* alpha-aluminum(III) oxide, Au_i defect, charge 0, spin 1/2, about C1 symmetry, nucleus: Al with 5 O at 1.77 to 1.99 Å, 2.41 Å from the atom with the most spin: PBEsol on HSE06 geometries (remark: this charge is never the stable one; the isotropic part lacks core polarization) ²⁷Al isotropic hyperfine coupling constant 65.5 MHz, ²⁷Al anisotropic hyperfine constant b (A∥ = a + 2b) 3.88 MHz
* wurtzite AlN in P63mc, Os on Al's site, charge 0, spin 1/2, about Cs symmetry, nucleus: Al with 4 N at 1.88 to 1.90 Å, 3.15 Å from the atom with the most spin, mean of 2 alike: PBEsol on HSE06 geometries (remark: the isotropic part lacks core polarization) ²⁷Al isotropic hyperfine coupling constant 22.3 MHz, ²⁷Al anisotropic hyperfine constant b (A∥ = a + 2b) 1.18 MHz